We ran LMBJ on HfCl₄ in #121 (on the lattice of TiCl4) and found that its calculated electronic band gap is 6.06 eV.